First-principles data

Within HSE06, the (10-10) surface of Ta4Nb5 (space group P-3m1) (16.1 Å film) is found to have a density of states within about 0.2 eV of the Fermi level of 1.079 states/eV per atom. The (010) surface of TaNi4Ga (space group C2/m) (7.8 Å film) was studied in PBEsol, where its density of states within about 0.2 eV of the Fermi level equals 0.790 states/eV per atom. Within r2SCAN+SOC, the (110) surface of Y₂ZnAl (space group P4/mmm) (7.5 Å film) (remark: doubtful: it includes the strain energy of another functional's geometry) is found to have a surface energy of 1.18 J/m2. The (100) surface of NaSr₃Sb₂H (space group Immm) (9.4 Å film) was studied in HISS, where its ionization energy equals 2.69 eV. Within HSE06, the (100) surface of SrNi₂Ga₂ (space group P4/nmm) (4.2 Å film) is found to have a calculated band gap of 0.00 eV. Within MACE-MPA-0 (machine-learned potential), MoInO4 (space group I41md) is found to have a bulk modulus of 182 GPa. Within HLE16, a neutral missing O atom (site 4 of 4) in CaMg₂Ti₂O₇ (space group Imm2) (24-atom cell) is found to have a calculated widest gap near the Fermi level of 1.874 eV and a calculated gap between filled and empty levels of 0.000 eV. The (110) surface of NbNiSn (space group F4̄3m) (8.4 Å film) was studied in r2SCAN, where its surface energy equals 1.47 J/m2. A neutral missing Ba atom in BaPd₂Au₄ (space group I4/mmm) (28-atom cell) was studied in r2SCAN, where its mean outward shift of the defect site's first shell of neighbours equals -0.063 Å and its largest shift of a host atom equals 0.282 Å. The (100) surface of Nb2RhCo2 (space group P4/mbm) (13.5 Å film) was studied in rev-vdW-DF2, where its work function equals 4.33 eV. Zr₄SnC₂Se (space group P6̄m2) was studied in PET-MAD-S 1.6 (machine-learned potential), where its elastic constant C44 equals 93.48 GPa, its Poisson's ratio (Hill average) equals 0.216, its longitudinal speed of sound in a polycrystal equals 5.898 km/s, its transverse speed of sound in a polycrystal equals 3.550 km/s and its elastic Debye temperature equals 451.7 K. The (101̄0) surface of Ba₂NF (space group R3̄m) (5.7 Å film) was studied in LDA (remark: doubtful: it includes the strain energy of another functional's geometry), where its surface energy equals 0.88 J/m2. Within PET-OMat-S (machine-learned potential), NbMo₃WAl (space group Cm) is found to have a volume of 16.2 Å³/atom. Within vdW-DF, Re on the In site in perovskite LaInO₃ (1 in 8) is found to have a calculated widest gap near the Fermi level of 2.334 eV and a calculated gap between filled and empty levels of 0.217 eV. MgMoSe₄ (space group P2/c) was studied in PET-OMAD-S (machine-learned potential), where its formation energy equals -0.46 eV/atom. Al on the Ge site (next to 3 Ir and 6 Mg) in MgIrGe (space group P6̄2m) (1 in 9) was studied in HSE06 (remark: doubtful: it includes the strain energy of another functional's geometry), where its substitution energy equals 0.14 eV.